Calculated properties

r2SCAN run on SnGa3Au4 in Pmm2, orthorhombic finished: mean Bader basin volume (Au) = 22.3 Å³, mean Bader basin volume (Ga) = 14.7 Å³, mean Bader basin volume (Sn) = 18.8 Å³